First-principles data

## Ga4Al2In2Te3SeS4 (Cm)
HSE06+D3(BJ) results
remark: doubtful: it includes the strain energy of another functional's geometry
energy of mixing from Ga2AlInSe2S2 and Ga2AlInTe2S2 in the P3m1 structure: 3.260 meV/atom